Simulation summary

Formula & Space group & Theory & Remark & Enthalpy of mixing ΔH_mix from the R3m end members GeS and CdS [meV/atom] \\
\hline
rhombohedral CdGe3S4 & R3m, #160 & DFT-PBEsol & doubtful: the cell and its end members may not have kept one structure & -3.736 \\